Simulation summary

Within transition-state theory on optB88-vdW//r2SCAN+rVV10 (no better than guessing on published processes), the initial uptake of HfCl4 after the inhibitor diethyl disulfide (100 Pa; a layer with a one-molecule gap in each cell wherever it stays) on bare W(110) vs. amorphous Si<sub>3</sub>N<sub>4</sub> (4.3 nm⁻² NH<sub>2</sub>, 4.3 nm⁻² NH) (precursor partial pressure 10 Pa) (remark: r2SCAN+rVV10 missed its lab check on sticking probabilities; first steps on ideal surfaces, not a film's selectivity; one patch of a glass that a learned potential made; the slab has a lower form; this approach missed its lab check on selectivity; uptake on Si3N4 may be too high; uptake on W(110) is rough) is found to have a base-10 logarithm of the uptake rate on W(110) relative to Si<sub>3</sub>N<sub>4</sub> at 150 °C of 0.0, a base-10 logarithm of the uptake rate on W(110) relative to Si<sub>3</sub>N<sub>4</sub> at 250 °C of -0.1 and a base-10 logarithm of the uptake rate on W(110) relative to Si<sub>3</sub>N<sub>4</sub> at 350 °C of -0.7.
Within DFT (r2SCAN), a Ga atom (bonded to 5 O; 3.85 Å from the defect) at an O vacancy holding one H (charge -1; as H on metal; the missing O was bonded to 1 In and 3 Ga; nearest metals Ga at 1.5 Å, Ga at 2.1 Å, Ga at 2.1 Å, In at 2.3 Å and In at 3.5 Å) in amorphous In-Ga oxide (In:Ga = 1:5) (remark: not checked against measurements; a learned potential made the glass; metals trap two of the electrons, and in HSE06 such forms are almost never as stable as charge +1; without the cell's charged background, about 0.2 eV higher per unit of positive charge; with the core hole its sign may differ) is found to have an initial-state Ga 1s core-level binding energy shift relative to the Ga average in the defect-free film of 0.03 eV and an initial-state gallium 1s core-electron binding energy minus that of the same atom without the defect of -0.18 eV.
Within B2GP-PLYP-D3(BJ)//ωB97X-D3(BJ), the gas-phase dissociative electron attachment e⁻ + SiEt2Cl → SiEtCl⁻ + C2H5 (remark: not checked against measurements) is found to have a thermochemical reaction threshold ΔE(0 K) of 1.37 eV.
Within CCSD(T)//ωB97X-D3(BJ), Si(SiH<sub>3</sub>)Cl<sub>3</sub> → SiCl<sub>3</sub> + SiH<sub>3</sub> (gas phase) (remark: not checked against measurements) is found to have a bond strength (BDE, 0 K) of 3.33 eV.
The reaction O-H* + AlMe2(OiPr) → O-AlMe(OiPr)* + CH4 (AlMe2(OiPr) = isopropoxodimethylaluminium) at a full inhibitor layer of acetic acid (bound by AcOH + OH* → C2H3O2* + H2O; 3.4 per nm²) on amorphous SiO<sub>2</sub> surface bearing 4.1 OH groups per nm² (lateral cell area: 1.45 nm²) was studied in optB88-vdW//r2SCAN+rVV10 (remark: not checked against measurements; one patch of a glass that a learned potential made; the slab has a lower form), where its energy change of reaction from isolated reactants to adsorbed products equals -2.67 eV.
Within PBE0-D3(BJ) on r2SCAN+rVV10 geometries, the reaction Si-O + NH3 → Si-NH2 + H-O of one molecule with one Si-O bond in borophosphosilicate glass (BPSG) with 3 B and 2 P atoms per 14 Si atoms (Si<sub>28</sub>B<sub>6</sub>P<sub>4</sub>O<sub>75</sub> cell) (averaged over 3 representative bonds) (remark: the same calculation in r2SCAN+rVV10 missed its lab check on reaction energies; the glass is a bond-switching model) is found to have an E(product) − E(empty glass) − E(free molecule) of 0.79 eV.
Within HSE06-D3(BJ)//r2SCAN+rVV10, the reaction NH3(g) + C2H5* → NH2* + C2H6(g) (exchange with a surface group; the molecule's H atom bonds to the surface group's C atom, and the rest of the molecule stays on the surface) at a surface Ga atom on otherwise clean GaN(11-20) (a neighbouring N bears H, 1.14 nm² cell) (remark: not checked against measurements) is found to have an E<sub>a</sub> (relative to the adsorbed state) of 1.89 eV, a transition-state energy relative to the separated reactants of 0.43 eV and an energy barrier of the reverse surface reaction, from adsorbed products of 1.30 eV.
Pt_3/β-Si<sub>3</sub>N<sub>4</sub>(0001) (bare surface) (most favorable stacked or standing-up configuration) was studied in r2SCAN+rVV10 (remark: the surface is metastable, as it has a lower form), where its minimum intra-cluster Pt-Pt bond length equals 2.38 angstrom, its closest contact with a surface N atom equals 1.94 angstrom, its net Bader charge of the cluster equals -0.33 e, its net Hirshfeld spin moment of the cluster equals 1.7 Bohr magnetons and its cluster–substrate binding energy excluding the relaxation of the detached cluster (positive = bound) equals 6.82 eV.